Simulation summary

crystal & symmetry & theory & max. EO coefficient r$_{ij}$ [pm/V] & maximum electro-optic figure of merit n³r [pm/V] & largest n³r divided by the dielectric constant along the field [pm/V] \\
\hline
tetragonal CuCd$_{2}$GaTe$_{4}$ & I$\bar{4}$2m & r²SCAN and r²SCAN+rVV10 & 6.71 & 195 & 16.2 \\
monoclinic Ag$_{3}$SnF$_{7}$ & Cm & r²SCAN & 3.87 & 19.1 & 2.74 \\